r2SCAN on HSE06 geometries predicts that the complex formed by Al-site Be and interstitial H in wurtzite AlN (space group P6_3mc) (charge -1, spin 1/2, about Cs symmetry, nucleus: Al with 4 N at 1.87 to 1.90 Å, 4.0 Å from the atom with the most spin) (remark: this charge is never the stable one; the isotropic part lacks core polarization) has an isotropic ²⁷Al hyperfine coupling a of 25.5 MHz and an axial ²⁷Al hyperfine coupling b (A∥ = a + 2b) of 2.39 MHz.